DFT results

[DFT (r2SCAN)] scandium and tantalum co-doped ZrO2, monoclinic P21/c polymorph, 12.5% and 12.5% of cation sites respectively, fully relaxed Zr24Sc4Ta4O64 supercell, one special quasi-random structure (remark: not checked against measurements): average high-frequency dielectric constant ε∞ = 4.90
[DFT-PBEsol] HfO2 in the tetragonal P42/nmc structure with Ba replacing 3.12% of the cations, charge-balanced by vacancies on 1.56% of the O sites, -2% biaxial strain relative to the polar phase's (111) plane, lowest-energy orientation for this phase, one Hf31BaO63 SQS cell (remark: not checked against measurements; the tetragonal cell is distorted, and is tetragonal only on average): average high-frequency dielectric constant ε∞ = 5.12
[DFT (LDA)] polar orthorhombic (space group No. 29, Pca2_1) ZrO2 containing Mo on 6.25% of cation sites and compensating cation-site vacancies on 3.12% of cation sites, fully relaxed Zr29Mo2O64 supercell, one special quasi-random structure (remark: not checked against measurements): average high-frequency dielectric constant ε∞ = 5.73
[DFT (r2SCAN)] HfO2 in the tetragonal P42/nmc structure with Be replacing 9.38% of the cations, charge-balanced by vacancies on 4.69% of the O sites, fully relaxed Hf29Be3O61 supercell, one special quasi-random structure (remark: not checked against measurements; the tetragonal cell is distorted, and is tetragonal only on average): average high-frequency dielectric constant ε∞ = 4.44